DFT results

At the r2SCAN+D3(BJ) level, a sheet of YInSe3 (R3m) (3 layers) shows a mean nearest-neighbour (NN) spacing of 2.641 Å, a geometric thickness (center to center of the outermost atoms) of 26.31 Å and a mean spacing of neighbouring layers of 9.781 Å.
At the r²SCAN level, a (010) slab of RhPt2Ge4 (No. 12) (film thickness 6.7 Å) shows a mean nearest-neighbour (NN) spacing of 2.409 Å, a slab thickness d between the centres of the outermost atoms of 5.096 Å and a shortest interatomic distance d_min of 2.369 Å.